r2SCAN + SOC + Boltzmann transport with a constant mean free path predicts that Heusler Cu2TiIn (cell and coordinates from the r²SCAN meta-GGA) (remark: the same calculation in r2SCAN missed its lab check) has an apparent carrier density from the size of the mean Hall coefficient at 295 K of 2.78 ×10²² cm⁻³ and a Hall mobility at 295 K per nm of mean free path of 1.82 cm²/(V s).
PBEsol + Boltzmann transport with a constant mean free path gives C15 CsBi2 (cell and coordinates from the r²SCAN meta-GGA) (remark: the same calculation in r2SCAN missed its lab check; without dispersion, so weakly bound layers or chains may lie too far apart) an apparent carrier density from the size of the mean Hall coefficient at 295 K of 14.1 ×10²² cm⁻³ and a Hall mobility at 295 K per nm of mean free path of 0.280 cm²/(V s).
LAK + Boltzmann transport with a constant mean free path predicts that the niobium palladium silicide NbPdSi [Pnma] (geometry optimized at the r²SCAN level, axis convention b < a < c) (remark: the same calculation in r2SCAN missed its lab check) has an apparent carrier density from the size of the mean Hall coefficient at 295 K of 2.24 ×10²² cm⁻³ and a Hall mobility at 295 K per nm of mean free path of 1.49 cm²/(V s).
LAK + Boltzmann transport with a constant mean free path predicts that LiNi2Si [Fm-3m] (r2SCAN structure) (remark: the same calculation in r2SCAN missed its lab check) has an apparent carrier density from the size of the mean Hall coefficient at 295 K of 53.7 ×10²² cm⁻³ and a Hall mobility at 295 K per nm of mean free path of 0.182 cm²/(V s).
HSE06 + Boltzmann transport with a constant mean free path predicts that the yttrium nickel germanide YNi2Ge2 [I4/mmm] (cell and coordinates from the r²SCAN meta-GGA) (remark: the same calculation in r2SCAN missed its lab check) has an apparent carrier density from the size of the mean Hall coefficient at 295 K of 38.9 ×10²² cm⁻³ and a Hall mobility at 295 K per nm of mean free path of 0.146 cm²/(V s).
LAK + Boltzmann transport with a constant mean free path predicts that the zirconium silver antimonide Zr5AgSb3 [P6_3/mcm] (cell and coordinates from the r²SCAN meta-GGA) (remark: the same calculation in r2SCAN missed its lab check; so anisotropic that a polycrystal's value can lie far from the mean) has an apparent carrier density from the size of the mean Hall coefficient at 295 K of 0.580 ×10²² cm⁻³ and a Hall mobility at 295 K per nm of mean free path of 4.13 cm²/(V s).
r2SCAN + SOC + Boltzmann transport with a constant mean free path gives the tin tantalum sulfide SnTaS2 [P6_3/mmc] (cell and coordinates from the r²SCAN meta-GGA) (remark: the same calculation in r2SCAN missed its lab check; may not be converged; so anisotropic that a polycrystal's value can lie far from the mean) an apparent carrier density from the size of the mean Hall coefficient at 295 K of 1.16 ×10²² cm⁻³ and a Hall mobility at 295 K per nm of mean free path of 2.68 cm²/(V s).
r2SCAN + SOC + Boltzmann transport with a constant mean free path gives the hafnium copper antimonide Hf5CuSb3 [P6_3/mcm] (cell and coordinates from the r²SCAN meta-GGA) (remark: the same calculation in r2SCAN missed its lab check; so anisotropic that a polycrystal's value can lie far from the mean) an apparent carrier density from the size of the mean Hall coefficient at 295 K of 0.971 ×10²² cm⁻³ and a Hall mobility at 295 K per nm of mean free path of 2.65 cm²/(V s).
HSE06 + Boltzmann transport with a constant mean free path predicts that HfRhSn [P-62m] (r2SCAN structure) (remark: the same calculation in r2SCAN missed its lab check; so anisotropic that a polycrystal's value can lie far from the mean; numerically unsure, as it hardly conducts in one direction) has an apparent carrier density from the size of the mean Hall coefficient at 295 K of 0.160 ×10²² cm⁻³.
LAK + Boltzmann transport with a constant mean free path predicts that Lu5Ge3C [P63/mcm] (r2SCAN structure) (remark: the same calculation in r2SCAN missed its lab check; so anisotropic that a polycrystal's value can lie far from the mean) has an apparent carrier density from the size of the mean Hall coefficient at 295 K of 2.95 ×10²² cm⁻³ and a Hall mobility at 295 K per nm of mean free path of 0.767 cm²/(V s).
LAK + Boltzmann transport with a constant mean free path predicts that intermetallic RbAu5 [P6/mmm] (cell and coordinates from the r²SCAN meta-GGA) (remark: the same calculation in r2SCAN missed its lab check) has an apparent carrier density from the size of the mean Hall coefficient at 295 K of 6.33 ×10²² cm⁻³ and a Hall mobility at 295 K per nm of mean free path of 0.518 cm²/(V s).
LAK + Boltzmann transport with a constant mean free path gives the lithium calcium silicide LiCa2Si3 [Pnnm] (at the r2SCAN equilibrium geometry, lattice constants ordered c < a < b) (remark: the same calculation in r2SCAN missed its lab check; so anisotropic that a polycrystal's value can lie far from the mean; numerically unsure, as it hardly conducts in one direction) an apparent carrier density from the size of the mean Hall coefficient at 295 K of 0.493 ×10²² cm⁻³.